Calculated properties

Compound  Space group  System  Method  Remark  Result
gaseous TaCl3I  -  name: trichloroiodotantalum  G0W0@ωB97X-D3(BJ)//ωB97X-D3(BJ)  not checked against measurements  binding energy of occupied level 7 counted down from the HOMO, degenerate levels counted once 12.8 eV; binding energy of occupied level 8 counted down from the HOMO, degenerate levels counted once 13.3 eV; binding energy of occupied level 9 counted down from the HOMO, degenerate levels counted once 13.7 eV; binding energy of occupied level 10 counted down from the HOMO, degenerate levels counted once 14.4 eV; binding energy of occupied level 11 counted down from the HOMO, degenerate levels counted once 21.2 eV; binding energy of occupied level 12 counted down from the HOMO, degenerate levels counted once 25.1 eV
alpha-quartz silica  -  F substituting for O complexed with a H interstitial defect, N↑ − N↓ equivalent to 0 μB at q = +2 and 1 μB at q = +1, higher-lying local minimum at q = +1  r2SCAN  one charge is never the lowest (negative U); the pair isn't bound at some charges; from an extrapolated curve; such values missed their lab check  structural relaxation energy of the q = +1 state from the atomic positions of the q = +2 state 3.15 eV
Ge–Si oxidation by ClO⁻(aq) in SiGe modeled as the GeH(SiH3)2-SiH3 cluster  -  extra explicit H2O: 3, etchant: 1 mol/L, reaction type: multistep oxidation  LC-ωPBE-D3(BJ)/SMD//B3LYP-D4  this method missed its lab check; the change with temperature is unreliable; only the oxidant's O transfer was searched, and its Cl transfer may be much faster; ωB97M-V's barriers for Ge and SiGe are far above those from measured etch rates  log₁₀(k_TST/s⁻¹) per bond (80 °C, [etchant] = 1 M) 0.8
single Re adatom on monolayer WS2  -  -  PBEsol  the same calculation in r2SCAN+rVV10 missed its lab check on metal adatoms; the adatom is metastable, as it's lower once it enters or rearranges the surface  adatom binding energy relative to the free atom (negative = bound) -2.019 eV
loss of the cyclic C(CH2CH2)CHCHCHCH ligand from adsorbed Mo(cyclo-C(CH2CH2)CHCHCHCH) to the Mo(110) surface, leaving Mo*  -  -  rev-vdW-DF2  this method missed its lab check; an adsorbate's ring lies on the surface, and has nearly left its metal; the barrier may be far too high, as the path may not begin at the reactant's lowest pose  ETS − EIS, with the adsorbed reactant as initial state 0.52 eV
Al(dmap)I2 adsorbed on Al-terminated Ni2Al3(10-11)  -  dmap: 1-dimethylamino-2-propoxide  rev-vdW-DF2  some starts fell apart, so it may be short-lived  Al–N bond distance in the adsorbate 2.07 angstrom; max. C-N bond length (adsorbate) 1.50 angstrom; max. Al-I bond length (adsorbate) 2.96 angstrom
AlAs  F-43m  recoiling Al atom, bonded to 4 As, 144-atom cell at 0 K, kicked along [1 1 0.17], 28° from pointing at a bonded neighbour, on a line that passes 0.5 Å from the Al atom 4.0 Å ahead, one trajectory after a recoil of 17.2 eV  r²SCAN molecular dynamics  -  E_kin of the PKA at 404.48 fs 0.24 eV
sinoite (disilicon dinitride oxide)  -  C substituting for N complexed with a H interstitial defect, lowest-energy configuration for each charge state  HSE06  not checked against measurements  V_rel (q = 0) 2.6 Å^3; slope of the defect formation energy versus biaxial strain in the (001) plane (tensile positive) for charge state 0 -17 meV/%; strain coefficient of the formation energy for uniaxial stress along [100], tension positive, charge state q = 0 -2 meV/%
bare, unpassivated (-111) surface of the monoclinic polymorph of ZrO2  -  N atom (bonded to N and C, and to Zr of the surface) of intact adsorbed benzotriazole, θ = 0.75 nm⁻²  r²SCAN ΔSCF on r²SCAN+rVV10 geometries  not checked against measurements; less sure, as electrons probably drifted into a level that the hole pulls down  core-level N 1s binding-energy shift (relative to N bonded to N and C in gaseous benzotriazole) 0.66 eV; final-state (screening) part of the N 1s shift (relative to N bonded to N and C in gaseous benzotriazole) -1.56 eV
clean Ni(111)  -  ordered monolayer of the thiol C12H23F3S (R-SH → RS* + ½ H2, R = 12,12,12-trifluorododecyl)  optB88-vdW on rev-vdW-DF2 geometries  not checked against measurements; a small difference, which magnifies errors  reaction energy per additional molecule as coverage goes from 3.21 to 3.85 nm⁻² (negative if favourable) -2.7 eV; reaction energy per additional molecule as coverage goes from 3.85 to 4.81 nm⁻² (negative if favourable) -3.1 eV
the reaction COOH* → COH* + O* on Ir(100)  -  -  harmonic transition-state theory on rev-vdW-DF2  this method missed its lab check on barriers  log10(k1/s⁻¹), forward step, T = 200 °C 4.6; log10(k1/s⁻¹), forward step, T = 300 °C 6.0; log10(k1/s⁻¹), forward step, T = 400 °C 7.0; log10 of the reverse rate constant in s⁻¹ at 300 °C, per site at unit coverages 6.6
alpha-Al2O3  R-3c  Cl on O's site next to Zr on Al's site, charge +1, spin 1/2, about C1 symmetry, nucleus: Al with 6 O at 1.84 to 2.00 Å, 3.46 Å from the atom with the most spin  PBEsol on HSE06 geometries  the isotropic part lacks core polarization  ²⁷Al Fermi contact coupling A_iso 26.6 MHz; ²⁷Al dipolar hyperfine coupling b (A∥ = a_iso + 2b) 1.51 MHz
tetragonal (P42/nmc) Hf0.25Zr0.75O2 with La on 12.5% of the cation sites and compensating vacancies on 3.12% of the O sites  -  stress-free, one quasi-random Zr21Hf7La4O62 cell  r²SCAN+rVV10  this method missed its lab check; the polar phase is strongly distorted; the tetragonal cell is distorted, and is tetragonal only on average  energy relative to the polar orthorhombic Pca2_1 phase -32.6 meV per formula unit
β-ZrF4(100) with one added ZrF4 unit  -  ligand transfer F* + B(CH3)3 → CH3* + BF(CH3)2, which hands CH3 to the added Zr atom (originally bonded to 6 F), 1.54 nm² cell  HSE06-D3(BJ)//r²SCAN+rVV10  not checked against measurements  reactant adsorption energy before reaction (negative means binding) -0.31 eV; energy of reaction between the separated reactants and the separated products 0.78 eV; energy of reaction from the isolated reactants to the adsorbed products, without desorption 0.21 eV; product desorption energy 0.57 eV
4H-silicon carbide  -  S substituting for Si, 4H, q = -2, C1 defect symmetry  PBEsol at r²SCAN's lattice  -  average distance between the defect S atom and 2 neighboring C atoms 1.895 angstrom
cyclic surface species cyclo[C(CCH2)CHCHCHCH] on the mixed cobalt/silicon-terminated CoSi2(110) face  -  -  detailed balance with unit sticking on RPBE//rev-vdW-DF2  the same calculation in rev-vdW-DF2 missed its lab check on binding energies  log10 of the rate constant for desorption in s⁻¹ at 200 °C 7.4; log10 of the rate constant for desorption in s⁻¹ at 300 °C 9.6; log10 of the rate constant for desorption in s⁻¹ at 400 °C 11.1
otherwise H-terminated Si(110)  -  band of the Si-H stretch of SiH bonded to Ge and two Si (one mode per cell) at the reacting site after the step Br* + H* → HBr(g) (at two bonded surface atoms (Ge-Br and Ge-H)), computational cell 1.3 nm² in area  r²SCAN+rVV10  the product may have lower forms  harmonic normal-mode frequency 2129 cm-1; ν_anh (Morse estimate) 2048 cm-1; harmonic frequency with H replaced by D 1531 cm-1
rearranged form of bare monoclinic HfO2(001), then modified (added HCl: 0.9 per nm²)  -  recoil ejection of HfCl from the surface, outward-normal kick to the whole HfCl group incl. shared ligands, 5 Hf-O and 1 Cl-Hf bonds to the surface, Hf 1.97 Å below the highest atom, 1.06 nm² cell, 0 K  r2SCAN  -  mean partial charge from Bader analysis on the oxygen attached to it before momentum transfer -1.28 e
dissociative attachment process e + GaCl2(NiPr2) → Cl + GaCl(NiPr2)⁻ in the gas phase  -  -  B2GP-PLYP-D3(BJ)//ωB97X-D3(BJ)  not checked against measurements  0 K thermochemical limit for the reaction 2.13 eV
gas-phase dissociation Ru(NH2)(hfac)(CO)2 → Ru(hfac)(CO)2 + NH2  -  hfac: hexafluoroacetylacetonato  ωB97M-V//ωB97X-D3(BJ)  not checked against measurements  bond dissociation energy at 0 K 2.12 eV
InAl3As4  P-43m  vanadium (V, which isn't a vacancy) on In's site, an ordered alloy  HSE06  less sure for a partly filled d or f shell; this method missed its lab check  trap level Et − Ev (0/1-) 1.51 eV; trap depth Ec − Et (0/1-) 0.64 eV
amorphous ternary oxide containing indium and zinc in a mole ratio of 5 to 1  -  O atom (bonded to 4 In; 2.47 Å from the defect) at interstitial H (charge -1; as H on metal; nearest metals In at 1.8 Å, In at 1.9 Å, In at 2.1 Å, Zn at 3.1 Å and In at 3.4 Å)  HSE06 on r²SCAN geometries  such values missed their lab check; a learned potential made the glass; the structure isn't a minimum in HSE06; usually not the lowest form at this charge  nuclear quadrupole coupling constant C_Q of ¹⁷O -2.37 MHz
sodium chloride  Fm-3m  (110)[1-10] shear loading, all other σij = 0  r2SCAN  past the first instability in r2SCAN  lowest Christoffel eigenvalue ρv² over all propagation directions at 14.9% shear strain 7.2 GPa; lowest Christoffel eigenvalue ρv² over all propagation directions at 15.8% shear strain 6.9 GPa; lowest Christoffel eigenvalue ρv² over all propagation directions at 18.4% shear strain 4.8 GPa
heavily yttrium-doped GaN (P63mc, 2.78% of the gallium replaced, 1.2×10²¹ dopant atoms/cm³)  -  neutral dopant in a 3m configuration, repeated periodically, cell clamped at the dopant-free r2SCAN lattice  r2SCAN  not checked against measurements  interatomic distance from Y averaged over its first nearest neighbors (1NN) 2.170 angstrom; shortest Y nearest-neighbor distance 2.162 angstrom; largest distance from Y to a nearest neighbor 2.194 angstrom; displacement of the Y atom from its ideal lattice site 0.03 angstrom; mean undoped-host bond length at the substitution site 1.948 angstrom
GaSb  F-43m  in tension along [221], other stresses relaxed  PBEsol  the same calculation in r2SCAN missed its lab check  tensile σ_ideal (first true-stress peak) 8.93 GPa
polar orthorhombic (Pca21) HfO2 with Al on 3.12% of the cation sites and P on 3.12% of the cation sites  -  stress-free, one quasi-random Hf30AlPO64 cell, uniform polarization reversal with the polar and spacer layers swapping roles  HSE06 on r²SCAN+rVV10 geometries  a more distorted form of the stress-free polar phase is lower; another path to the same state is lower  computed VBM–CBM gap (at the transition state) 6.0 eV
GaAl7N8  Cm  vanadium (V, which isn't a vacancy) on Al's site, an ordered alloy, on the 4b site with 4 N neighbours at a mean 1.89 Å  HSE06  this method missed its lab check  highest thermodynamically stable charge state 2 e; lowest stable charge state q -1 e
transition state of the gas-phase ligand exchange Ru(acac)3 + BH3 → RuH(acac)2 + BH2OC(CH3)(CHC(CH3)(O))  -  doublet path, step 1 of 2; acac: acetylacetonate  ωB97X-D3(BJ)  -  r(B–O) for the bond made in the reaction 1.54 angstrom; B–O Mayer BO (bond made in the reaction) 0.58
reaction SiF3-OAl(OH)2(H2O) + H2O (aqueous Si–O cleavage, Al silicate cluster model)  -  extra explicit H2O: 3, medium: pure water, mechanism: associative  ωB97M-V/C-PCM//B3LYP-D4  this method missed its lab check; includes the metal's uptake of water; the metal may hold too few waters; forms with a further bridge, which can be much lower, were left out  reactant-complex free energy at 25 °C, referenced to the free reactants -20.7 kJ mol⁻¹; Gibbs free energy difference ΔG at 25 °C of transition state 1 (Si-O formation accompanied by H transfer) with respect to the sum of the isolated reactants 9.5 kJ mol⁻¹; G_rel of the 1st intermediate (adduct, T = 25 °C, referenced to separated reactants) -13.9 kJ mol⁻¹; ΔG(separated reactants → TS2) at 25 °C (H transfer) 15.1 kJ mol⁻¹; second-intermediate free energy referenced to the free reactants (adduct, 25 °C) 6.6 kJ mol⁻¹; TS3 free energy vs. free reactants (Si-O bond rupture, 25 °C) 18.1 kJ mol⁻¹
aqueous-phase hydrolysis of the Ge-Se linkage by water in the GeH2(OH)-SeGeH3 cluster representing GeSe  -  direct reaction in pure water with 3 more waters included explicitly, no intermediate adduct  ωB97M-V/C-PCM//B3LYP-D4  this method missed its lab check  largest free energy barrier at 25 °C measured from the reactants or any preceding minimum 79.9 kJ mol⁻¹; log10 of the Eyring rate constant per bond (s⁻¹) in pure water at 25 °C -1.2
a single Ir adatom on monolayer 1T-PtSe2  -  -  r²SCAN+rVV10  this method missed its lab check on barriers; the adatom is metastable, as it's lower once it enters or rearranges the surface; it may sink or react before it hops  adatom migration barrier for hopping in the most favourable direction 1.221 eV
wurtzite zinc oxide  -  Ag substituting for Zn complexed with Sn substituting for Zn, charge +2, spin 1/2, about C1 symmetry, nucleus: Zn with 4 O at 1.94 to 2.00 Å, 3.05 Å from the atom with the most spin  HSE06  the sign means little, as η is near 1  quadrupole coupling constant of ⁶⁷Zn -7.22 MHz; EFG asymmetry (Vxx − Vyy)/Vzz 0.93